formula & space group & system & method & remark & theoretical band gap [eV] & measured \\
\hline
Hg3ZnTe4 & #6 & -3.6% uniaxial strain along [100] & HSE & - & 0.54 & - \\
InAl4Sb5 & #8 & on the lattice of GaAl4Sb5 & HSE & - & 1.64 & - \\
MnNiPdO6 & #149 & - & HISS & - & 3.02 & - \\
Pb5ZnS6 & P-3m1 & on the lattice of Pb5CdS6 & HSE & - & 0.84 & - \\
Sn3Si2Ge & #8 & - & HISS & - & 1.05 & - \\
Ba4N2HI & #166 & - & DFT-LDA & - & 0.86 & - \\
Sn2S3Se & #2 & +1.6% biaxial strain in the (100) plane & PBE0 & - & 2.20 & - \\
Ag2InBS4 & #82 & - & GAM & - & 1.39 & - \\
CsNaMg2P2 & #99 & - & TASK & - & 3.10 & - \\
Te4As3PI4 & P3m1 & +2.4% uniaxial strain along [1-100] & ωB97X & - & 4.74 & - \\
TaAs & #160 & - & HSEsol & - & 0.00 & - \\
HfSiSe & #129 & on the lattice of HfGeSe & GGA-PBEsol & - & 0.00 & - \\
MgAg2SiTe4 & #82 & - & r²SCAN & - & 1.32 & - \\
B3N2As & #119 & -3.6% uniaxial strain along [001] & HSE & - & 1.88 & - \\
OsTeSe & #31 & - & r2SCAN50 & - & 3.40 & - \\
rhombohedral BaBiO3 & R-3 & +2.25% biaxial strain in the (11-20) plane, other dimensions held & DFT-LDA & doubtful: the cells may differ in a second way, such as a distortion that only some of them made, so their differences needn't come from the stated change & 0.00 & - \\
InGa3P2As2 & #160 & +2.25% shear strain between [0001] and [1-100] & HSE & - & 0.99 & - \\
TlAlPAs & #8 & - & evGW@r2SCAN & - & 0.96 & - \\
CsK2Sb & #225 & - & DD-RSH-CAM & - & 1.66 & band gap = 1.0 eV (cubic, AlCu2Mn type, p-type) \\
Ti3Ni2Ga & #123 & - & AM05 & - & 0.00 & - \\
brookite TiO2 & - & +2.25% shear strain between [100] and [001] & HSE & - & 3.91 & unstrained TiO2 (brookite, Pbca): band gap = 3.2 eV (approximate) \\
GeSi3 & #160 & +1.6% biaxial strain in the (0001) plane, other dimensions held & PBE0 & - & 1.69 & - \\
CoGe2 & #225 & - & SG4 & - & 0.00 & CoGe2 (phase not stated): band gap = 0 eV (metallic, no gap) \\
Mg2TiO4 & #12 & on the lattice of Mg2HfO4 & GGA-PBEsol & - & 2.56 & - \\
Pb2Sb2O4BrCl & #38 & +1.6% uniaxial strain along [001], other dimensions held & GGA-PBEsol & - & 1.88 & - \\
SrMg2InSn & #107 & +5.4% shear strain between [110] and [001] & HSE & - & 0.00 & - \\
SiO2 & #33 & - & HSE & - & 7.62 & SiO2 (α-quartz, P3121): band gap = 8.9 eV \\
GaAl2InAs2PSb & #6 & - & M06-SX & - & 0.89 & - \\
CsC2O2 & #12 & +1.2% uniaxial strain along [010] & N12-SX & - & 4.29 & - \\
Nb3In & P4/mmm & - & r2SCAN+SOC & - & 0.00 & Nb3In (Pm-3n): band gap = 0 eV (a metal, no gap) \\
fcc YH2 & - & - & optB88-vdW & - & 0.00 & - \\
BeS & #136 & - & PBEsol+D3(BJ) & - & 3.15 & BeS (F-43m): band gap = 5.5 eV \\